DFT results

GGA-PBE run on In4P2AsSb (Pm), neutral P-on-As antisite, 32-atom cell, from the pure elements (remark: doubtful: it includes the strain energy of another functional's geometry) finished: formation energy = -0.07 eV
r2SCAN+D3(BJ) run on (1 1 0)-oriented zincblende mercury selenide surface, 8.8 Å slab finished: calculated lowest direct band-gap energy E_dir = 0.794 eV [experiment: bulk HgSe (F-43m): band gap = 0.0 eV (zero-gap material)]
DFT-LDA run on InGa3Al2P6 (C2, No. 5) (remark: doubtful: it includes the strain energy of another functional's geometry) finished: formation energy = -0.43 eV per atom
EAM (force field) run on (11-20)-oriented CoPdNi surface (P3m1, No. 156), 6.5 Å slab finished: specific surface energy = 1.87 J/m^2
GGA-PBEsol run on TaNbAs2P2 (Cm, No. 8) finished: average distance d_avg from P to the 6 nearest atoms = 2.645 angstrom
GGA-PBE run on defect chalcopyrite CdGa2Te4 (I-4) finished: cell parameter a = 6.252 angstrom, unit-cell parameter c = 12.00 angstrom [experiment: a = 6.093, c = 11.81 Å (defect chalcopyrite, 298 K)]
SevenNet-l3i5 (machine-learned potential) run on ScAl2InN4 (Cmmm, No. 65) finished: max. Γ phonon freq. (computed cell) = 702.0 cm-1
GGA-PBE run on PtCu (P-6m2, No. 187) finished: formation energy = -0.14 eV per atom
r²SCAN run on ZnCdTi3O8 (R3m, No. 160) finished: orientationally averaged effective hole mass (harmonic average) = 1.988 m0, energy of mixing ΔE_mix (reference states: Zn2Ti3O8 and Cd2Ti3O8, both in space group R-3m) = 18.46 meV/atom
PBE+D3(BJ) run on InGaAlAs3 (P3m1, No. 156) (remark: doubtful: the gap is so narrow that the bands may be inverted) finished: CBM effective mass = 0.03 m0
HSE06@PBE run on Bi2SeTe2, 2D sheet finished: calculated bandgap = 1.34 eV
GGA-PBEsol run on ordered Hg0.5Mg0.5S, (110)-oriented film, roughly 11 Å in thickness, a {100} face of the cubic parent, outermost mercury substituted with beryllium finished: near-Fermi-level density of states (DOS, window half-width ≈ 0.2 eV) = 0.048 states/eV per atom